DFT-LDA predicts that PtV2S4Se2 (#156) has a total magnetic moment per atom of 0.21 μB per atom. DFT (r2SCAN) gives LaEu3Fe4C4 (I4mm) a total magnetic moment per atom of 2.15 μB per atom.